Simulation summary

wurtzite GaN (P63mc), F on N's site next to Sc on Ga's site, net spin 0 μB at charge +2 and 1 μB at charge +1 by HISS (remark: one charge is never the lowest (negative U)) -> total mass-weighted distortion ΔQ (+2/+1) 3.96 amu^½ Å, peak atomic displacement for the +2/+1 charge-state pair 0.73 Å
quartz (SiO2) (#154), germanium atom occupying a silicon lattice site next to the oxygen vacancy, total spin moment of 1 μB in the -1 charge state and 0 μB in the -2 charge state by DFT-r2SCAN (remark: the same atoms are lower as another defect) -> total mass-weighted distortion ΔQ (-1/-2) 3.96 amu^½ Å, peak atomic displacement for the -1/-2 charge-state pair 0.39 Å
diamond-cubic Ge (#227), palladium on a lattice site, total spin moment of 1 μB in the +1 charge state and 0 μB in the 0 charge state by DFT-r2SCAN (remark: the spin is unsure; one charge would lose its carrier to a band) -> total mass-weighted distortion ΔQ (+1/0) 2.94 amu^½ Å, peak atomic displacement for the +1/0 charge-state pair 0.11 Å
beta-Si3N4, magnesium atom occupying a silicon lattice site next to antisite silicon on the nitrogen sublattice, N site, CN = 3 (Si), d_avg = 1.74 Å, M = 1 μB (q = -2), 0 μB (q = -3) by DD-r²SCAN (remark: the pair isn't bound at some charges) -> total mass-weighted distortion ΔQ (-2/-3) 2.52 amu^½ Å, peak atomic displacement for the -2/-3 charge-state pair 0.26 Å